baddeleyite (O2Zr), Ga incorporated on the Zr sublattice neighboring Cl incorporated on the O sublattice, charge -1, spin 1/2, on the O site with 3 Zr at a mean 2.09 Å, about C1 symmetry, nucleus: Zr with 7 O at 2.05 to 2.30 Å, 5.64 Å from the atom with the most spin by r2SCAN on HSE06 geometries (remark: hardly checked against measurements for such a metal; this charge is never the stable one; much of the isotropic part may be the PAW potential's error; the isotropic part is numerically unsure by about 3 MHz; the orbital term is left out, and may be large; the isotropic part lacks core polarization; in a test radical the isotropic part was over 25% off the all-electron value) => isotropic component of the ⁹¹Zr hyperfine tensor -5.38 MHz